Crystal & Space group & System & Functional & Remark & Result & lab value \\
\hline
monoclinic hafnium(IV) oxide & P2_1/c & silver-for-hafnium substitution, spin magnetic moments of 1 and 0 μB in charge states +2 and +1, respectively, metastable in charge state +1 & HSE06 & the host itself traps this carrier about as well & (2+/1+) thermodynamic transition level above the valence band edge 0.24 eV; (2+/1+) thermodynamic transition level below the conduction band edge 5.48 eV & - \\
zinc blende boron monoarsenide & - & titanium interstitial & G0W0 from r²SCAN + r²SCAN relaxation energies & a lower state may be missing; less sure for a partly filled d or f shell; not converged with the cell's size; not checked against measurements & (0/1-) thermodynamic transition level above the valence band edge 1.72 eV & - \\
magnesium aluminium oxide spinel & Fd-3m & nitrogen-for-oxygen substitution & HSE06 & the carriers may be the host's own; a charge may not be stable; the host's gap may be too narrow; not checked against measurements & (4+/3+) thermodynamic transition level above the valence band edge 0.76 eV; (4+/3+) thermodynamic transition level below the conduction band edge 6.42 eV; (3+/2+) thermodynamic transition level above the valence band edge 1.00 eV; (3+/2+) thermodynamic transition level below the conduction band edge 6.18 eV & - \\
4H-carborundum & P6_3mc & barium-for-silicon substitution, substitutional site 2a, coordination number 4 with C ligands, mean bond length at the site 1.88 Å & DD-RSH-CAM & - & (1-/2-) thermodynamic transition level above the valence band edge 2.08 eV; (1-/2-) thermodynamic transition level below the conduction band edge 1.26 eV & - \\
hexagonal lanthanum sesquioxide & P-3m1 & germanium-for-lanthanum substitution neighboring an oxygen-site vacancy, most favourable atomic arrangement for each defect charge & r2SCAN & its two charges lie on unlike sites or axes; not checked against measurements & (3+/1+) thermodynamic transition level above the valence band edge 2.06 eV; ∂(ε(+3/+1) − E_VBM)/∂P -11 meV/GPa; d[EC − ε(+3/+1)]/dP 13 meV/GPa & - \\
zinc blende gallium monoarsenide & F-43m & beryllium-for-gallium substitution & DD-RSH-CAM + a hydrogenic model with r²SCAN's band mass & spin-orbit coupling matters here, and is left out; this method missed its lab check & (0/1-) thermodynamic transition level above the valence band edge 0.03 eV; (0/1-) thermodynamic transition level below the conduction band edge 1.54 eV & GaAs (F-43m): defect level above the valence band = 0.028 eV (for Be, shallow acceptor), defect level above the valence band = 30 meV (for Be, acceptor, Ga site) \\
bixbyite dysprosium sesquioxide & - & tin-for-dysprosium substitution, substitutional site 8a, coordination number 6 with O ligands, mean bond length at the site 2.28 Å & r²SCAN with HSE06 band edges & the host's gap may be too narrow; this method missed its lab check; 4f levels left out & (1+/1-) thermodynamic transition level above the valence band edge 3.98 eV; (1+/1-) thermodynamic transition level below the conduction band edge 1.47 eV & - \\
interstitial Mn inside the layer in free-standing monolayer 2H-WS2 & - & - & rev-vdW-DF2 & the same atoms are lower as another defect; such values missed their lab check & (1-/2-) thermodynamic transition level above the valence band edge 2.66 eV; (1-/2-) thermodynamic transition level below the conduction band edge -0.80 eV; vacuum-referenced (-1/-2) charge transition level -3.27 eV & - \\
free-standing 2H-MoS2 monolayer with an adsorbed Br atom & - & - & r²SCAN+rVV10 & such values missed their lab check & (1+/0) thermodynamic transition level above the valence band edge 0.16 eV; (1+/0) thermodynamic transition level below the conduction band edge 1.61 eV; vacuum-referenced (+1/0) charge transition level -6.00 eV; (0/1-) thermodynamic transition level above the valence band edge 1.27 eV; (0/1-) thermodynamic transition level below the conduction band edge 0.50 eV; vacuum-referenced (0/-1) charge transition level -4.89 eV & - \\
anatase titanium(IV) oxide & I4_1/amd & aluminum-for-titanium substitution & G0W0 from r²SCAN + r²SCAN relaxation energies & a charge may not be stable; the carriers may be the host's own; the host's gap is unsure; the carriers probably lie mostly on the host's atoms; not converged with the cell's size; not checked against measurements & (3+/2+) thermodynamic transition level above the valence band edge -0.05 eV & - \\
C on S's site in free-standing monolayer 1T-ZrS2 & - & - & r²SCAN+rVV10 & one charge is never the lowest in HSE06 (negative U); such values missed their lab check & (2+/1+) thermodynamic transition level above the valence band edge 0.49 eV; (2+/1+) thermodynamic transition level below the conduction band edge 1.04 eV; vacuum-referenced (+2/+1) charge transition level -6.31 eV; (1-/2-) thermodynamic transition level above the valence band edge 0.81 eV; (1-/2-) thermodynamic transition level below the conduction band edge 0.72 eV; vacuum-referenced (-1/-2) charge transition level -5.99 eV & - \\
extra Mo atom in amorphous phosphosilicate with eight Si per P & - & most stable site in each amorphous cell, cell-averaged & DD-PBE0 on r²SCAN geometries & not checked against measurements; the glass is a bond-switching model; this method may prefer other sites & (2+/1+) thermodynamic transition level above the valence band edge 5.65 eV & - \\